{"formula": "Sc3AlO (scandium aluminum oxide)", "sg": "Pm-3m, #221", "xc": "r2SCAN meta-GGA", "density of states within about 0.4 eV of the Fermi level [states/eV per atom]": 0.654}
{"formula": "NbPbP2O8", "sg": "C2/m, #12", "xc": "HISS", "remark": "doubtful: a missing or small moment may come from starting with too little spin, or none", "density of states within about 0.4 eV of the Fermi level [states/eV per atom]": 0.182}
{"formula": "ordered Zr0.5Ti0.5TaGe", "sg": "I4mm, #107", "xc": "r2SCAN meta-GGA", "density of states within about 0.4 eV of the Fermi level [states/eV per atom]": 0.521, "highest zone-centre vibration of the computed cell [cm⁻¹]": 265.5}
{"formula": "intermetallic Co3Ga", "sg": "I4/mmm, #139", "xc": "HSE06 hybrid DFT", "density of states within about 0.4 eV of the Fermi level [states/eV per atom]": 0.403, "spin polarisation near the Fermi level [%]": -39.44, "largest spin moment on one atom [μB]": 2.205}
{"formula": "MgLaAgGe2 (magnesium lanthanum silver germanide)", "sg": "F222, #22", "xc": "r2SCAN+SOC", "density of states within about 0.4 eV of the Fermi level [states/eV per atom]": 0.415}
{"formula": "ordered W2Al0.5Ga0.5", "sg": "Cmmm, #65", "xc": "LAK", "remark": "doubtful: the average over energy may be far from the value at the Fermi level itself, and can even change the other way", "density of states within about 0.4 eV of the Fermi level [states/eV per atom]": 0.590}
{"formula": "Ag3Y6Al2In", "sg": "Immm", "case": "on the lattice of Mg3Y6Al2In", "xc": "vdW-DF2", "density of states within about 0.4 eV of the Fermi level [states/eV per atom]": 0.815}
{"formula": "intermetallic YZn2", "sg": "Imma, #74", "xc": "HSE06 hybrid DFT", "density of states within about 0.4 eV of the Fermi level [states/eV per atom]": 0.497, "shear modulus (Hill average) [GPa]": 44.76, "Young's modulus (Hill average) [GPa]": 109.8, "highest zone-centre vibration of the computed cell [cm⁻¹]": 195.6, "Poisson's ratio (Hill average)": 0.227, "longitudinal speed of sound in a polycrystal [km/s]": 4.601}